First-principles data

* orthorhombic ordered Ba1.5Ca0.5Sn in Ibam: r2SCAN average volume of barium atoms by Bader partitioning 35.5 Å^3, average volume of calcium atoms by Bader partitioning 17.6 Å^3, average volume of tin atoms by Bader partitioning 66.8 Å^3
* tetragonal Y-Pd-Ag compound Y3Pd2Ag in P4/mmm: r2SCAN average volume of yttrium atoms by Bader partitioning 16.1 Å^3, average volume of palladium atoms by Bader partitioning 28.1 Å^3, average volume of silver atoms by Bader partitioning 29.0 Å^3
* monoclinic Pd-Pt-Bi compound PdPt2Bi4 in C2/m: r2SCAN+rVV10 average volume of palladium atoms by Bader partitioning 19.1 Å^3, average volume of platinum atoms by Bader partitioning 23.5 Å^3, average volume of bismuth atoms by Bader partitioning 26.3 Å^3
* Ti2NbMn in P4/mmm: r2SCAN average volume of titanium atoms by Bader partitioning 11.0 Å^3, average volume of niobium atoms by Bader partitioning 22.0 Å^3, average volume of manganese atoms by Bader partitioning 17.4 Å^3
* tetragonal YTiMnGe2 (yttrium titanium manganese germanide) in I-4m2: r2SCAN average volume of yttrium atoms by Bader partitioning 16.1 Å^3, average volume of titanium atoms by Bader partitioning 11.8 Å^3, average volume of manganese atoms by Bader partitioning 15.9 Å^3, average volume of germanium atoms by Bader partitioning 24.4 Å^3
* trigonal CsCe2Br6 (cesium cerium bromide) in P-31m: r2SCAN+U average volume of cesium atoms by Bader partitioning 41.5 Å^3, average volume of cerium atoms by Bader partitioning 23.2 Å^3, average volume of bromine atoms by Bader partitioning 45.4 Å^3
* Hf2NiPtCu2Al2 in P-4m2: r2SCAN average volume of hafnium atoms by Bader partitioning 13.0 Å^3, average volume of nickel atoms by Bader partitioning 18.0 Å^3, average volume of platinum atoms by Bader partitioning 25.8 Å^3, average volume of copper atoms by Bader partitioning 15.4 Å^3, average volume of aluminum atoms by Bader partitioning 9.2 Å^3
* tetragonal CsK2MnCl5 (cesium potassium manganese chloride) in I4/mcm: r2SCAN+U+rVV10 average volume of cesium atoms by Bader partitioning 36.1 Å^3, average volume of potassium atoms by Bader partitioning 20.8 Å^3, average volume of manganese atoms by Bader partitioning 13.8 Å^3, average volume of chlorine atoms by Bader partitioning 33.9 Å^3
* rhombohedral SiAs2Te4 in R-3m: r2SCAN+rVV10 average volume of silicon atoms by Bader partitioning 17.7 Å^3, average volume of arsenic atoms by Bader partitioning 20.9 Å^3, average volume of tellurium atoms by Bader partitioning 32.0 Å^3
* orthorhombic Ba2H2O in Ibam: r2SCAN+rVV10 average volume of barium atoms by Bader partitioning 30.3 Å^3, average volume of oxygen atoms by Bader partitioning 20.1 Å^3, average volume of hydrogen atoms by Bader partitioning 18.7 Å^3
* Rb2Pt3US6 in Fmmm: r2SCAN average volume of rubidium atoms by Bader partitioning 28.4 Å^3, average volume of platinum atoms by Bader partitioning 21.6 Å^3, average volume of uranium atoms by Bader partitioning 18.8 Å^3, average volume of sulfur atoms by Bader partitioning 27.3 Å^3
* tetragonal SrRhIrSi2 (strontium rhodium iridium silicide) in I-4m2: r2SCAN average volume of strontium atoms by Bader partitioning 16.9 Å^3, average volume of rhodium atoms by Bader partitioning 19.4 Å^3, average volume of iridium atoms by Bader partitioning 23.4 Å^3, average volume of silicon atoms by Bader partitioning 14.9 Å^3
* Rb2Li2PaTe4 in C2/m: r2SCAN+rVV10 average volume of rubidium atoms by Bader partitioning 30.2 Å^3, average volume of lithium atoms by Bader partitioning 3.9 Å^3, average volume of protactinium atoms by Bader partitioning 23.6 Å^3, average volume of tellurium atoms by Bader partitioning 52.7 Å^3
* orthorhombic BaLaAuO3 (barium lanthanum gold oxide) in Cmcm: r2SCAN average volume of barium atoms by Bader partitioning 27.5 Å^3, average volume of lanthanum atoms by Bader partitioning 18.9 Å^3, average volume of gold atoms by Bader partitioning 26.6 Å^3, average volume of oxygen atoms by Bader partitioning 16.5 Å^3
* tetragonal Cs3HF2 in I4/mmm: r2SCAN+rVV10 average volume of cesium atoms by Bader partitioning 37.1 Å^3, average volume of hydrogen atoms by Bader partitioning 16.7 Å^3, average volume of fluorine atoms by Bader partitioning 18.1 Å^3
* orthorhombic Hf-Sn compound HfSn2 in Cmcm: r2SCAN average volume of hafnium atoms by Bader partitioning 17.0 Å^3, average volume of tin atoms by Bader partitioning 25.6 Å^3